| Formula | System | Functional | Result |
|---|---|---|---|
| Ge(111), with one H on each top Ge atom | etch step (*Ge)GeF3 → *GeF + GeF2(g) (GeF2 leaving), 1.25 nm² cell | r2SCAN+rVV10 | newly formed Ge–F bond distance in the product state 1.77 Å |
| hydroxylated α-cristobalite SiO2(101) (4.9 OH/nm², single silanols) | etch step (*O)2GeF2 + HF(g) + H2O(g) → (*O)GeF3 + *OH + H2O(g) (HF breaking the Ge-O back bond, with H2O as the proton's relay; once the site has reacted with 1 HF; Ge in place of the reacting Si atom), 1.63 nm² cell | r2SCAN+rVV10 | newly formed Ge–F bond distance in the product state 1.70 Å; newly formed O–H bond distance in the product state 0.96 Å |